Simulation summary

At the harmonic transition-state theory on rev-vdW-DF2 level, the reaction Si2H6* → 2 SiH3* on Si-terminated hexagonal MoSi2(10-11) (remark: this method missed its lab check on barriers; the saddle is mainly another motion than the bond's breaking) shows a log10 of the forward rate constant in s⁻¹ (200 °C) of 3.4, a log10 of the forward rate constant in s⁻¹ (300 °C) of 4.8, a log10 of the forward rate constant in s⁻¹ (400 °C) of 5.8, a log10 of the backward rate constant in s⁻¹ (300 °C, per site at unit coverages) of -4.9 and a log10 of the reaction probability per collision from the gas (300 °C) of -6.9.
At the harmonic transition-state theory on r²SCAN+rVV10//rev-vdW-DF2 level, the reaction CHCC* → CCC* + H* on Ru(10-15) (remark: the same calculation in rev-vdW-DF2 missed its lab check on barriers) shows a log10 of the forward rate constant in s⁻¹ (200 °C) of 1.6, a log10 of the forward rate constant in s⁻¹ (300 °C) of 3.7, a log10 of the forward rate constant in s⁻¹ (400 °C) of 5.1 and a log10 of the backward rate constant in s⁻¹ (300 °C, per site at unit coverages) of 5.3.
According to harmonic transition-state theory on RPBE//rev-vdW-DF2, the reaction Ti(CH3CH(CH3)O)3(CH3C(CH3)O)* → Ti(CH3CH(CH3)O)3* + CH3C(CH3)O* on Si-terminated C49-TiSi2(021) (axes a < c < b) (remark: the barrier may be too low, as DFT didn't follow the whole path) has a log10 of the forward rate constant in s⁻¹ (200 °C) of -6.4, a log10 of the forward rate constant in s⁻¹ (300 °C) of -3.3 and a log10 of the forward rate constant in s⁻¹ (400 °C) of -1.0.
At the harmonic transition-state theory on rev-vdW-DF2 level, SiClI2(ads) → SiClI(ads) + I(ads) on TiSi(210) (Si termination, b < c < a setting) (remark: this method missed its lab check on barriers; no saddle, as the path falls straight to the products) shows a log10 of the forward rate constant in s⁻¹ (200 °C) of 13.0, a log10 of the forward rate constant in s⁻¹ (300 °C) of 13.1, a log10 of the forward rate constant in s⁻¹ (400 °C) of 13.1 and a log10 of the backward rate constant in s⁻¹ (300 °C, per site at unit coverages) of 11.5.